Formula  Symmetry  Functional  Remark  Result
orthorhombic lanthanum iodide  Cmcm  r2SCAN+rVV10  -  exfoliation energy 14.4 meV Å⁻²; non-dispersion part of the exfoliation energy 2.7 meV Å⁻²
tetragonal GeZr2  I4/mcm  r2SCAN+rVV10  -  Wulff shape elongation 1; flatness of the equilibrium crystal shape 1.07; Wulff-averaged surface energy 2.184 J/m2; E_f of a 5 nm nanoparticle -0.491 eV atom⁻¹; sphericity of the equilibrium crystal shape 0.96
monoclinic O9Ta3Y  P21/m  DD-RSH-CAM with spin-orbit coupling  -  calculated bandgap 6.0 eV
(100) monoclinic As3Cd2PSn2 surface  C2  r2SCAN  may be polar  γ_surf 0.8 J/m2